First-principles data

We ran r2SCAN, averaged at 300 K, over all directions on Sr2Sn3O8 (No. 186) and found that its mean hole mass is 8.33 mₑ.
We ran r2SCAN, averaged at 300 K, over all directions on K2BeO2 (No. 14) and found that its mean hole mass is 6.12 mₑ.